First-principles data

Task: estimate the r2SCAN with HSE06 band edges result for TiRu/GaP (100) (remark: this method failed its lab check).
Answer: ΦBn 0.96 eV and ΦBp 1.28 eV

Q: What does r2SCAN+rVV10 give for P21/c Pd7Se2(10-1) on P42/nmc ZrO2(100)?
A: The minimum distance across the interface d_min is 2.12 Å and the interface dipole potential step ΔV is 1.20 eV.

Task: estimate the r2SCAN+rVV10 result for tetragonal YSi2 (001) grown on orthorhombic CuSe2 (101).
Answer: work of separation 2.06 J/m^2, minimum distance across the interface d_min 2.24 Å and contact potential difference Φ(YSi2) − Φ(CuSe2) -0.58 eV

Q: What does r2SCAN+rVV10 with HSE06 band edges give for In(101) on MgWO4(−111) (wolframite structure)?
A: The ΦBn is 0.58 eV.

Task: estimate the a dielectric-dependent hybrid + spin-orbit coupling result for LaAl0.75Lu0.25O3/KNbO3 on SrTiO3(001) (remark: this method failed a lab check: barrier for electrons).
Answer: conduction band offset Ec(KNbO3) − Ec(LaAl0.75Lu0.25O3) -3.339 eV

Q: What does r2SCAN+rVV10 give for Ni(111) on Al2O3(100) (β-gallia structure) (remark: this method failed a lab check: a work of adhesion's change between two substrates)?
A: The work of separation is 0.82 J/m^2, the work of adhesion (capped at twice the metal surface energy) is 0.82 J/m^2 and the contact angle is 132 degrees.
When Ni on Al2O3 is measured, the work of adhesion is 0.645 J/m² (solid metal).

Q: What does r2SCAN with HSE06 band edges give for the interface between largely disordered RhTi and HfO2, interfacial oxygen 4.5 nm⁻² (remark: a learned potential made the glass; doubtful)?
A: The ΦBp is 4.048 eV.

Q: What does r2SCAN+rVV10 with HSE06 band edges give for orthorhombic PdSe2 (001) deposited on tetragonal Ba2ZnN2 (001)?
A: The valence band offset Ev(PdSe2) − Ev(Ba2ZnN2) is -0.06 eV.

Q: What does r2SCAN+rVV10 give for tetragonal MnF2 (100) grown on cubic CsAu (110)?
A: The work of separation is 0.50 J/m^2, the minimum distance across the interface d_min is 2.72 Å and the interface dipole potential step ΔV is 1.81 eV.

Q: What does r2SCAN+rVV10 give for pyrite-type PdAs2 (100) grown on monoclinic Ga2O3 (100)?
A: The minimum distance across the interface d_min is 1.98 Å and the interface dipole potential step ΔV is 0.60 eV.

Q: What does r2SCAN+rVV10 give for TiSi2 (111) [Fddd] grown on orthorhombic BaZnF4 (110) (remark: this method failed a lab check: work of separation)?
A: The work of separation is 0.70 J/m^2.

Task: estimate the r2SCAN+rVV10 result for Fm-3m CaTe(100) on I4/mmm Ba3In2O6(001).
Answer: work of separation 0.68 J/m^2, minimum distance across the interface d_min 2.39 Å and interface dipole potential step ΔV 1.78 eV

Task: estimate the r2SCAN+rVV10 result for CsCl-type ErMg (110) grown on rhombohedral GeSb2Te4 (0001) (remark: this method failed a lab check: work of separation).
Answer: work of separation 1.71 J/m^2

Task: estimate the r2SCAN+rVV10 with HSE06 band edges result for hexagonal Sr (0001) on top of tetragonal Ba4As2O (001) (remark: this method failed a lab check: a barrier's change between two metals on one substrate).
Answer: ΦBn -0.29 eV and ΦBp 1.43 eV

Q: What does r2SCAN+rVV10 give for Cmcm V2B3(010) on P63/mmc MoTe2(0001) (remark: this method failed a lab check: work of separation)?
A: The work of separation is 1.72 J/m^2.

Q: What does r2SCAN+rVV10 give for cubic Co2MnSi (111) grown on trigonal Ho2O2Se (0001)?
A: The minimum distance across the interface d_min is 1.91 Å and the interface dipole potential step ΔV is 1.08 eV.

Q: What does r2SCAN+rVV10 with HSE06 band edges give for Fm-3m ZrO2(111) on P21 Te2O5(10-1)?
A: The valence band offset Ev(ZrO2) − Ev(Te2O5) is 0.01 eV and the conduction band offset Ec(ZrO2) − Ec(Te2O5) is 1.67 eV.

Task: estimate the r2SCAN result for Sb substituting for Ge or Si at the C49-TiSi2(010)/Si0.5Ge0.5(001) interface (1.62×10¹⁴ per cm²) (remark: the reference site may not be converged; a lone dopant may differ; an idealized interface; this method failed its lab check).
Answer: impurity segregation energy (interface minus bulk Si0.5Ge0.5) -1.26 eV, segregation energy E_seg referenced to C49-TiSi2 bulk (negative = favors interface) -1.88 eV and dopant transfer energy from bulk Si0.5Ge0.5 to bulk C49-TiSi2 0.62 eV

Task: estimate the r2SCAN+rVV10 result for hexagonal MoN (11-20) grown on α-Li2O (111).
Answer: minimum distance across the interface d_min 1.87 Å and interface dipole potential step ΔV 2.95 eV

Q: What does r2SCAN+rVV10 give for P63/mmc V2AlC(0001) on F-43m GaAs(111)B?
A: The minimum distance across the interface d_min is 2.47 Å and the interface dipole potential step ΔV is -0.44 eV.

Q: What does r2SCAN+rVV10 give for orthorhombic PtSi (100) grown on body-centered cubic Nb (110)?
A: The work of separation is 3.99 J/m^2, the minimum distance across the interface d_min is 2.41 Å and the contact potential difference Φ(PtSi) − Φ(Nb) is 0.40 eV.

Q: What does r2SCAN+rVV10 with HSE06 band edges give for tetragonal InGaSb2 (100) [zincblende (110)] deposited on hexagonal BeO (10-10)?
A: The valence band offset Ev(InGaSb2) − Ev(BeO) is 4.35 eV and the conduction band offset Ec(InGaSb2) − Ec(BeO) is -5.14 eV.

Task: estimate the r2SCAN+rVV10 result for Ag (001)/SrO-terminated SrTiO3 (001) (remark: this method failed a lab check: a work of adhesion's change between two substrates).
Answer: work of separation 0.69 J/m^2, work of adhesion (capped at twice the metal surface energy) 0.69 J/m^2 and contact angle 118 degrees

Q: What does dielectric-dependent PBE0 give for Pr0.8Hf0.2O1.6 on top of 4H-SiC (remark: a learned potential made the glass; 4f levels left out)?
A: The calculated energy gap of the insulator is 5.241 eV.

Q: What does r2SCAN+rVV10 with HSE06 band edges give for AgMg(110) on HfO2(210) (polar orthorhombic hafnia structure)?
A: The ΦBn is 1.77 eV.

Q: What does r2SCAN+rVV10 with HSE06 band edges give for orthorhombic TiSi (110) on top of cubic InP (110) (remark: this method failed a lab check: a barrier's change between two metals on one substrate)?
A: The ΦBn is 0.49 eV and the ΦBp is 0.89 eV.

Task: estimate the HSE06 + spin-orbit coupling result for the ZnSe1−xTex (x = 0.6875)–HgxCd1−xS (x = 0.5625) heterointerface, (001) orientation, at the in-plane lattice constant of InP.
Answer: conduction band offset Ec(Hg0.5625Cd0.4375S) − Ec(ZnSe0.3125Te0.6875) -1.648 eV, valence band offset Ev(ZnSe0.3125Te0.6875) − Ev(Hg0.5625Cd0.4375S) 0.838 eV, calculated band gap of ZnSe0.3125Te0.6875 1.854 eV and calculated band gap of Hg0.5625Cd0.4375S 1.044 eV

Q: What does r2SCAN+rVV10 give for FeB-type ZrGe (010) grown on monoclinic AlGa3N4 (010) [wurtzite (11-20)]?
A: The minimum distance across the interface d_min is 1.97 Å and the interface dipole potential step ΔV is -0.53 eV.

Task: estimate the r2SCAN+rVV10 result for face-centered cubic Rh (100) grown on fcc Ni (100).
Answer: work of separation 4.68 J/m^2, minimum distance across the interface d_min 2.30 Å and contact potential difference Φ(Rh) − Φ(Ni) 0.13 eV

Task: estimate the r2SCAN with HSE06 band edges result for MoNi3/diamond (100) (remark: this method failed its lab check).
Answer: ΦBn 4.30 eV and ΦBp 1.00 eV

Task: estimate the r2SCAN with hybrid band edges result for Al0.7Ge0.3O1.65 on top of GaN (remark: a learned potential made the glass; this method failed a lab check: barrier for electrons).
Answer: ΔEc (barrier for electrons) 1.857 eV

Task: estimate the HSE06 + spin-orbit coupling result for the AlxGa1−xN (x = 0.5)–In0.0625Al0.375Ga0.5625N heterointerface, (0001) orientation, at the in-plane lattice constant of GaN.
Answer: conduction band offset Ec(In0.0625Al0.375Ga0.5625N) − Ec(Al0.5Ga0.5N) -0.326 eV, calculated band gap of Al0.5Ga0.5N 4.121 eV and calculated band gap of In0.0625Al0.375Ga0.5625N 3.664 eV